Computed values

r2SCAN gives Cu at the bcc Mo Σ5 (210)[001] symmetric tilt GB (solute on the Mo site 2.3 Å away from the interface plane, boundary area of 0.89 nm² per solute atom) (remark: this method missed its lab check) a segregation energy from a substitutional site in bulk Mo (negative if bound) of -0.61 eV.
PBEsol gives Mn at the Mo(110)/TiN(111) coincidence interface with Ti-terminated TiN (1 solute per 0.98 nm², 14:13 surface unit cell match, twist angle 0.8°, TiN strain 0.2% and -2.7%) (remark: not checked against measurements; an idealized interface, with no sites tried inside the TiN) a segregation energy from a substitutional site in bulk Mo (negative if bound) (most stable site) of -0.13 eV.